Computed values

Compound & Space group & Case & Functional & Remark & Surface energy [J/m2] & experiment \\
\hline
(1 0 0) InAg$_2$Au surface & I4/mmm & t$_{film}$ = 4.1 Å & DFT (PBEsol) & - & 0.96 & - \\
(11$\bar{2}$0) AuSb surface & R$\bar{3}$m & t$_{film}$ = 4.1 Å & SevenNet-0 (machine-learned potential) & - & 0.26 & - \\
(1 1 0) half-Heusler IrZrAs surface & F$\bar{4}$3m & t$_{film}$ = 17.2 Å & r2SCAN meta-GGA & - & 1.82 & - \\
(1 0 0) In$_2$Cu$_2$Sb surface & C2/m & t$_{film}$ = 12.9 Å & optB86b-vdW & doubtful: it includes the strain energy of another functional's geometry & 0.61 & - \\
CaNi4Sb2 & P42/mnm & (100) surface, 3.8 Å film & MACE-MPA-0 (machine-learned potential) & - & 1.10 & - \\
CuZrP2 & P4/nmm & (100) surface, 8.9 Å film & PET-OMAD-S (machine-learned potential) & - & 1.57 & - \\
(1 0 0) Al$_3$Pt$_2$Sr$_2$ surface & C2/m & t$_{film}$ = 14.6 Å & r2SCAN meta-GGA & - & 1.07 & - \\
(1 0 0) AlZnCa$_6$ surface & I4/mmm & t$_{film}$ = 7.9 Å & WC & doubtful: it includes the strain energy of another functional's geometry & 0.77 & - \\
(11$\bar{2}$0) barium tin oxide surface & R$\bar{3}$ & t$_{film}$ = 5.7 Å & r2SCAN meta-GGA & - & 0.73 & - \\
(11$\bar{2}$0) GaBNP surface & P3m1 & t$_{film}$ = 6.4 Å & DFT-LDA & doubtful: it includes the strain energy of another functional's geometry & 1.28 & - \\
ceria (cerium(IV) oxide) & Fm$\bar{3}$m & (1 1 1)-oriented surface, t$_{film}$ = 12.5 Å & CHGNet 0.3.0 (machine-learned potential) & - & 0.60 & CeO2 (Fm-3m): mean surface energy 0.86 J/m² (surface enthalpy, hydrated surface, averaged over facets, calorimetry on nanoparticles) \\
(1 1 0) PbCO$_2$Cl surface & C2/m & t$_{film}$ = 4.1 Å & DFT-LDA & doubtful: it includes the strain energy of another functional's geometry & 0.22 & - \\
(1 0 0) AuPd$_5$ surface & C2/m & t$_{film}$ = 9.0 Å & DFT (PBEsol) & - & 1.57 & - \\
CrTiZrN3 & I4mm & (110) surface, 6.5 Å film & PET-OMat-S (machine-learned potential) & - & 0.95 & - \\
Cs2SrZn2Se4 & C2/m & (010) surface, 6.3 Å film & PET-OMAD-S (machine-learned potential) & - & 0.49 & - \\
(0 0 1) nickel diselenide surface & I4$_1$/amd & t$_{film}$ = 9.7 Å & HSE06 hybrid DFT & doubtful: it includes the strain energy of another functional's geometry & 0.36 & - \\
(11$\bar{2}$0) ordered AlP$_{0.25}$As$_{0.75}$ surface & P3m1 & t$_{film}$ = 7.9 Å & r2SCAN+rVV10 & - & 0.92 & - \\
(10$\bar{1}$1) diindium tritelluride surface & R$\bar{3}$c & t$_{film}$ = 6.1 Å & rMS-RPBEl & doubtful: it includes the strain energy of another functional's geometry & -0.01 & - \\
(1 0 0) CuSr$_2$O$_2$ClBr surface & I4mm & t$_{film}$ = 3.9 Å & DFT (PBEsol) & - & 0.70 & - \\
(11$\bar{2}$0) In$_2$PtIrMg$_4$ surface & P$\bar{6}$m2 & t$_{film}$ = 6.9 Å & PET-OMAD-S (machine-learned potential) & - & 1.04 & - \\
(0 1 0) barium zincate surface & Pna2$_1$ & t$_{film}$ = 11.0 Å & optB88-vdW & doubtful: it includes the strain energy of another functional's geometry & 0.65 & - \\
Hf2Au3 & P4/nmm & (100) surface, 5.3 Å film & DFT (PBEsol) & - & 2.11 & - \\
(11$\bar{2}$0) AlGa$_3$P$_2$Sb$_2$ surface & R3m & t$_{film}$ = 8.2 Å & HSE06 hybrid DFT & doubtful: it includes the strain energy of another functional's geometry & 0.52 & - \\
(1 1 0) MoNb surface & Pm$\bar{3}$m & t$_{film}$ = 11.3 Å & WC & doubtful: it includes the strain energy of another functional's geometry & 2.93 & - \\